Simulation summary

r2SCAN predicts that the (110) cubic TiPdCuIn surface (space group F-43m, No. 216) (4.4 Å film) has a work function of 4.27 eV. r²SCAN+SOC gives the (100) tetragonal MgRh2Zn2 surface (space group P4/mbm, No. 127) (6.9 Å film) a work function of 4.33 eV. HSE06 gives the (110) cubic MgYPdAu surface (space group F-43m, No. 216) (4.8 Å film) a work function of 3.11 eV. PBEsol gives the (110) tetragonal Nb5In surface (space group P4/mmm, No. 123) (7.2 Å film) a work function of 4.65 eV. rev-vdW-DF2 predicts that the (100) tetragonal ScHfSn surface (space group P4/nmm, No. 129) (8.4 Å film) has a work function of 3.93 eV. HSE06 gives the (10-10) surface of Sc3Rh4Cu (space group R-3m) (6.4 Å film) a work function of 3.82 eV. BLYP gives the (10-10) trigonal Mg3RhAg2 surface (space group P-3m1, No. 164) (11.8 Å film) a work function of 3.44 eV. HSE06 predicts that the (100) orthorhombic Ga2AlN2As surface (space group Imm2, No. 44) (5.1 Å film) has a work function of 4.23 eV. PBEsol predicts that the (100) surface of RuIr2Cu2Al4 (space group I-4m2) (6.1 Å film) has a work function of 4.38 eV. r²SCAN+SOC gives substitutional bromine on the sulfur site in a sheet of TaS2 (1 in 24) a work function of 5.32 eV. MS1 gives the (100) tetragonal Ni2Si surface (space group P4/nmm, No. 129) (15.3 Å film) a work function of 4.74 eV. Experimentally, Ni2Si (Pnma) has a work function of 4.9 eV. PBEsol predicts that the (001) orthorhombic Sc3MnC3 surface (space group Cmcm, No. 63) (9.3 Å film) has a work function of 3.66 eV. r²SCAN+D3(BJ)-ATM gives the (11-20) surface of LaAu2ZnGa2 (space group P-3m1) (6.6 Å film) a work function of 4.00 eV. LDA gives the (001) tetragonal Ba2MoO4 surface (space group I4/mmm, No. 139) (6.7 Å film) a work function of 1.44 eV. HSE06 gives the (10-10) hexagonal Y3Pt2AgIn3 surface (space group P-62m, No. 189) (13.3 Å film) a work function of 3.46 eV. PBEsol gives Bi substituting for As in a sheet of Ni5AsTe2 (1 in 4) a work function of 4.24 eV. vdW-DF-cx predicts that the (010) orthorhombic NbCoP surface (space group Pnma, No. 62) (7.1 Å film) has a work function of 4.09 eV. PBEsol predicts that the (11-20) hexagonal HfTiPd4Al2 surface (space group P-6m2, No. 187) (4.2 Å film) has a work function of 4.62 eV. LDA predicts that a sheet of OsO2Cl2 has a work function of 7.14 eV. rev-vdW-DF2 gives the (10-10) trigonal Pd2Ga2Al surface (space group P-3m1, No. 164) (11.0 Å film) a work function of 4.67 eV. PBEsol gives a (010) film of TaRu (about 10 Å thick) a work function of 4.27 eV. PBEsol gives the (100) monoclinic Fe8Al2Si surface (space group C2/m, No. 12) (10.0 Å film) a work function of 4.14 eV. PBEsol gives S substituting for Cl in a sheet of MnSn2O2Cl2 (1 in 10) (remark: not the ground state; doubtful) a work function of 4.44 eV. MS-PBEl gives the (10-10) surface of Y3RuGa3Ge2 (space group P-62m) (11.9 Å film) a work function of 2.95 eV. PBEsol gives the (11-20) hexagonal Zr4SiC2P surface (space group P-6m2, No. 187) (5.0 Å film) a work function of 3.46 eV. r2SCAN predicts that the (100) orthorhombic Ti3Ta surface (space group Imm2, No. 44) (5.6 Å film) has a work function of 3.37 eV. r2SCAN gives the (100) tetragonal LaPdZnGe2 surface (space group I-4m2, No. 119) (4.2 Å film) (remark: doubtful) a work function of 4.08 eV. HSE06 predicts that the (010) monoclinic PtAuAg2 surface (space group C2/m, No. 12) (5.6 Å film) has a work function of 4.51 eV. LDA gives the (100) tetragonal YTaGe surface (space group P4/nmm, No. 129) (6.0 Å film) a work function of 3.92 eV. r²SCAN+rVV10 gives the (101) tetragonal V4CrIr5 surface (space group P4/mmm, No. 123) (10.7 Å film) a work function of 4.51 eV. PBEsol gives the (11-20) rhombohedral CaTiSb2 surface (space group R3m, No. 160) (8.1 Å film) (remark: doubtful) a work function of 3.88 eV. HISS gives the (110) cubic TaCo2Al surface (space group Fm-3m, No. 225) (8.3 Å film) (remark: doubtful) a work function of 4.85 eV.